Calculated properties

Formula	Space group	Case	Method	Remark	Result
NMe3 adsorbed on bare W(110)	-	adsorbed as the whole molecule, 0.88 per square nanometre	r²SCAN+rVV10	-	net Bader charge of the adsorbate 0.00 e; adsorption-induced work function change -1.10 eV
monoclinic (P21/c) HfO2 with Gd on 6.25% of the cation sites and Nb on 6.25% of the cation sites	-	stress-free, one quasi-random Hf28Gd2Nb2O64 cell	r²SCAN+rVV10	-	mean qB(Gd) 2.19 e; mean qB(Hf) 2.72 e; mean qB(Nb) 2.88 e; mean qB(O) -1.35 e
amorphous Si₃N₄ with 4.3 NH₂ and 4.3 NH per 100 Å² of surface	-	dicarbonyl(cyclopentadienyl)(ethyl)ruthenium adsorbed, simulation cell cross-section 1.16 nm²	ωB97M-V//r²SCAN+rVV10	not checked against measurements; one patch of a glass that a learned potential made; the slab has a lower form	molecular adsorption energy (negative if bound) -0.87 eV
pristine rhodium (111) substrate	-	Cl atom (bonded to 3 Rh of the surface) of reacted SiMe2Cl2 (split into C2H6ClSi (on Rh) and Cl (on Rh)), 1.01 nm⁻² coverage	r²SCAN ΔSCF on r²SCAN+rVV10 geometries	its lab check passed, but had no case like this; other products may be lower	Cl 2p3/2 core-level binding energy relative to EF (calibrated against one experimental peak) 198.65 eV
GaN	F-43m	Ge on N's site at the intrinsic stacking fault on (111), charge -1	HSE06 on r²SCAN geometries	not checked against measurements	dopant segregation energy at the site closest to the fault plane, taken from the side of the polar fault with the lower dopant energy, negative values meaning segregation is favored 0.220 eV; minimum segregation energy over sites near the planar fault, for the side of the polar fault on which the defect has the lower energy, negative if bound to the fault 0.063 eV
TiN(100) (clean surface)	-	surface Ti atom (bonded to 5 N, and to Si of the adsorbate; level with the adsorbate-free surface's top heavy atom) beside the adsorbed product of the step SiMe2(NMe2)2 → SiMe2(NMe2)* + NMe2*, 0.86 nm⁻² coverage	r²SCAN ΔSCF on r²SCAN+rVV10 geometries	its lab check passed, but had no case like this; the product may have lower forms	ΔBE(Ti 2p3/2) vs. the substrate peak 0.06 eV; initial-state contribution to the Ti 2p3/2 core-level shift relative to the substrate peak -0.01 eV; Ti 2p3/2 core-level shift from the substrate line (final-state part only) 0.07 eV
Zn/O co-substituted zinc-blende GaN with cation-site Zn and anion-site O fractions of 4.17% and 4.17% respectively	-	zero pressure, one Ga₄₆Zn₂N₄₆O₂ SQS	r²SCAN+rVV10	not checked against measurements	a 4.493 Å
amorphous oxide with a metal composition of In:Ga:Zn = 1:3:6	-	O atom (bonded to 1 In, 1 Ga and 2 Zn; 3.00 Å from the defect) at an O vacancy (charge 0; the missing O was bonded to 1 Ga and 2 Zn; nearest metals Ga at 1.5 Å, Zn at 1.6 Å, Zn at 2.6 Å, Ga at 2.9 Å and Zn at 3.7 Å)	r²SCAN	such values missed their lab check; a learned potential made the glass; includes a lasting rearrangement of the glass	C_Q(¹⁷O) 4.43 MHz; quadrupolar asymmetry 0.36
rhombohedral aluminum oxide Al₂O₃	R3̄c	α-Al2O3 structure type, tensile axis ∥ [0001], other σij = 0	r²SCAN	-	elastic strain energy per atom under a tensile strain of 1% 1.2 meV per atom; elastic strain energy per atom under a tensile strain of 2.5% 7.6 meV per atom; elastic strain energy per atom under a tensile strain of 5% 29.9 meV per atom; elastic strain energy per atom under a tensile strain of 7.5% 66.1 meV per atom; elastic strain energy per atom under a tensile strain of 10% 115.5 meV per atom; elastic strain energy per atom under a tensile strain of 12.5% 176.9 meV per atom
the reaction Ni(CH3N(CH2)CH2CH2N(CH3)CH3)Cl2* → NiCl2* + CH3N(CH2)CH2CH2N(CH3)CH3* on Ni/Si-terminated NiSi(111)	-	-	RPBE//rev-vdW-DF2	the barrier may be far too high, as the path may not begin at the reactant's lowest pose; no saddle, as the path falls straight to the products	barrier along the proposed path, relative to the adsorbed reactant 0.30 eV
monoclinic ZrO₂, space group P21/c, doped with magnesium (3.12% of cation sites) and containing 1.56% compensating oxygen vacancies	-	εxx = εyy = +3% referred to the polar phase's (111) plane, this phase's own lowest-energy orientation, one SQS realization, Zr₃₁MgO₆₃	r²SCAN+rVV10	not checked against measurements; the polar phase is strongly distorted	relative energy with respect to the ferroelectric Pca2_1 film -42.8 meV per formula unit
O₂ as a molecular interstitial in an amorphous InGaZnO₄ model obtained by cooling at 3 K ps⁻¹	-	void-adjacent site whose q = 0 configuration is triplet O₂ with neither O metal-bound	HSE06	a learned potential made the glass; not checked against measurements, and a related check on crystals missed; one site in one model	(0/2-) CTL below the CBM 0.57 eV; (0/-) CTL below the CBM 0.40 eV; (-/2-) CTL below the CBM 0.75 eV
amorphous oxide with a metal composition of In:Ga:Zn = 1:1:2	-	In atom (bonded to 4 O at 2.03 to 2.09 Å), pristine, quenched model 4	LAK on r²SCAN geometries	such values missed their lab check, which had only other elements; a learned potential made the glass	¹¹⁵In NMR quadrupolar coupling parameter C_Q 122 MHz
(301)[010] symmetrical tilt grain boundary in C11b WSi₂	-	-	PBEsol	not checked against measurements	separation work 4.03 J m-2
diamond cubic Si	Fd3̄m	germanium in an interstitial position (Geᵢ), total magnetization (μB): 1 for q = +1, 0 for q = 0, metastable minimum for q = 0	r²SCAN + one-dimensional multiphonon theory with HSE06 coupling	one charge is never the lowest (negative U); one vibration describes it poorly; from an extrapolated curve; such values missed their lab check badly, and real capture can be far faster	direct multiphonon hole capture cross-section at room temperature, charge state 0 1.3e-16 cm²
free-standing β-Ga₂O₃ (100) slab (C2/m phase) with 6 cation layers	-	Miller indices based on a 12.2 × 3.0 × 5.8 Å unit cell, relaxed in-plane lattice constants, areas taken before relaxation, unpassivated	r²SCAN+rVV10	not checked against measurements	average metal–oxygen bond distance for surface O bonded to 3 cations 1.94 Å; mean net Bader charge of surface O coordinated to 3 metal atoms -1.28 e